AsTaO₄ (#65); DFT (LDA); m_h* (harmonic average over directions): 1.729 m₀
vacancy-ordered double perovskite cesium hexachlorotitanate, pressure: 4 GPa; DFT (r2SCAN) (remark: doubtful); m_h* (harmonic average over directions): 1.515 m₀
zinc silicon nitride (ZnSiN₂) (#160); PBE+D3(BJ); electron band mass: 0.22 m₀
hcp Ru (P63/mmc); GFN1-xTB (tight binding); compression modulus: 216 GPa [measured: bulk modulus 320.8 GPa (300 K)]